Computed values

HSE06 ΔSCF on r2SCAN+rVV10 geometries gives a C atom (bonded to 2 H, C and Al; C-C 1.53 Å, C-Al 1.96 Å) of intact adsorbed AlEt3 on bare a-InGaZnO₄ (coverage 0.86 per nm²) (remark: its lab check passed, but had no case like this; one small patch, and a learned potential made the glass; at best metastable, as a reacted form is lower) a binding energy Eb of the carbon 1s level with respect to the vacuum level of the surface without adsorbates (calibrated to one measured line) of 289.23 eV.